DFT results

VNb3CN3 in P3m1, trigonal was studied in SevenNet-l3i5 (machine-learned potential), where its average volume per atom equals 11 Å^3/atom.

Sn2Si7C in R3m (-1.5% biaxial strain in the (0001) plane) was studied in r2SCAN meta-GGA, where its average volume per atom equals 20 Å^3/atom.

Within PET-MAD-S 1.6 (machine-learned potential), α-rubidium azide is found to have an average volume per atom of 19 Å^3/atom.

Within DFT (PBEsol), LuTaSe4 in P2/c is found to have an average volume per atom of 24 Å^3/atom.

BeZn2Te3 in Imm2, orthorhombic was studied in PET-MAD-S 1.6 (machine-learned potential), where its average volume per atom equals 26 Å^3/atom.

Within r2SCAN meta-GGA, Zn4AsPN6 in Cm (+1% biaxial strain in the (010) plane) is found to have an average volume per atom of 11 Å^3/atom.

Within DFT (PBEsol), ordered Ba0.5Ca0.5F in R-3m, rhombohedral (+1.6% uniaxial deformation along [11-20]) is found to have an average volume per atom of 26 Å^3/atom.

KInO2 in R3m was studied in HSE06 hybrid DFT, where its average volume per atom equals 15 Å^3/atom.

Zr3W in Pm-3n, cubic was studied in TM, where its average volume per atom equals 20 Å^3/atom.

ScY3Ga2N6 in P3m1, trigonal was studied in HSE06 hybrid DFT, where its average volume per atom equals 15 Å^3/atom.

ordered Mg0.5Zn0.5La in P4/mmm, tetragonal was studied in DFT (PBEsol), where its average volume per atom equals 27 Å^3/atom.

HfZr2As4 in I-42d, tetragonal was studied in mBEEF, where its average volume per atom equals 19 Å^3/atom.